Simulation summary

We ran r²SCAN on EuF$_{7}$RbZr (Cmcm) and found that its mean net atomic charge of Rb from Bader analysis is 0.93 e, its mean net atomic charge of Eu from Bader analysis is 1.75 e, its mean net atomic charge of Zr from Bader analysis is 2.86 e and its mean net atomic charge of F from Bader analysis is -0.79 e.

We ran r²SCAN on BaGeIrSn$_{2}$ (I4mm) and found that its real part of the dielectric constant at a wavelength of 633 nm is -0.95 and its imaginary part of the dielectric function at 633 nm is 17.

We ran r²SCAN on Ni$_{6}$ScSi$_{4}$ (P-6m2) and found that its real part of the dielectric constant at a wavelength of 633 nm is 3.3 and its imaginary part of the dielectric function at 633 nm is 19.

We ran r²SCAN on Ga$_{4}$LaSc (P6/mmm) and found that its unscreened plasma energy of the conduction electrons is 4.12 eV, its minimum unscreened plasma energy over polarizations is 3.86 eV, its lowest plasmon energy is 13.96 eV, its absorptance averaged over the solar spectrum in the opaque limit is 42 %, its daylight transmission at 10 nm thickness is 21 % and its width of the hyperbolic frequency range is 0.00 eV.